Formula, Symmetry, Theory, Result
Hf2Ir3Sn2, R3m, r2SCAN, n(Sn 5p) per atom summed over filled states 2.8; mean energy of the filled tin 5p states measured from the Fermi level -4.60 eV
triclinic C₁₂H₁₆O₃, #2, r2SCAN+rVV10, n(C 2p) per atom summed over filled states 2.8; occupied C 2p band center relative to the valence band maximum -4.74 eV; n(H 1s) per atom summed over filled states 0.7; occupied H 1s band center relative to the valence band maximum -5.14 eV; n(O 2p) per atom summed over filled states 4.6; occupied O 2p band center relative to the valence band maximum -4.71 eV